DFT results

With r2SCAN meta-GGA, we obtain for MgPd₄Sn₃ intermetallic [I4/mmm, tetragonal] a permittivity at 633 nm (ε1) of -8.8 and a permittivity at 633 nm (ε2) of 11.

With r2SCAN+rVV10, we obtain for TiBi₄ intermetallic [P4/mcc, tetragonal] a volume of 29.2 Å³/atom.

With r2SCAN+rVV10, we obtain for C₈H₈N₂ [P2₁2₁2₁, orthorhombic] a mean Bader basin volume (C) of 10.3 Å³, a mean Bader basin volume (H) of 6.1 Å³ and a mean Bader basin volume (N) of 13.7 Å³.

Calculations on Mg₂GeTe₄ [Pnma, orthorhombic] with r2SCAN+rVV10 yield a field gradient Vzz (Ge) of -0.80 ×10²¹ V/m², a field gradient's asymmetry (Ge) of 0.28, a quadrupole coupling size (Ge) of 3.80 MHz and a highest NQR line (Ge) of 0.630 MHz.

Calculations on SrLaGe [Pnma] with r2SCAN meta-GGA yield a states at the Fermi level of 0.27 per eV per atom.

With r2SCAN meta-GGA, we obtain for lanthanum gold zinc germanide (La₂Au₄ZnGe₃) [P-4m2, tetragonal] a theoretical band gap of 0.00 eV.

With r2SCAN+rVV10, we obtain for KNaGa2Br8 [R-3] a mean Bader charge (K) of 0.90 e, a mean Bader charge (Na) of 0.88 e, a mean Bader charge (Ga) of 1.40 e and a mean Bader charge (Br) of -0.57 e.

Calculations on MoPt₆Ga intermetallic [P4/mmm, tetragonal] with r2SCAN meta-GGA yield a net moment of 0.15 μB/atom.

Calculations on Rb3CrF6 [Fm-3m] with r2SCAN + SOC yield a spin magnetisation of 0.19 T.

With r2SCAN meta-GGA, we obtain for Li4DyY3S8 [R-3m] a mean Bader charge (Li) of 0.91 e, a mean Bader charge (Dy) of 1.95 e, a mean Bader charge (Y) of 2.02 e and a mean Bader charge (S) of -1.46 e.

Calculations on C₁₄H₁₅ClCuN₂O₇ [P-1, triclinic] with r2SCAN+rVV10 yield a field gradient Vzz (Cu) of 12.6 ×10²¹ V/m², a field gradient's asymmetry (Cu) of 0.75, a quadrupole coupling size (Cu) of 67.3 MHz, a highest NQR line (Cu) of 36.7 MHz, a field gradient Vzz (Cl) of 13.1 ×10²¹ V/m² and a field gradient's asymmetry (Cl) of 0.18.

With r2SCAN + SOC, we obtain for CaMo₂O₅(SeO₃)₂ [P-1, triclinic] a valence spin splitting of 0.00 meV, a valence spin splitting coefficient α of 0.00 eV Å, a conduction spin splitting of 0.00 meV and a conduction spin splitting coefficient α of 0.00 eV Å.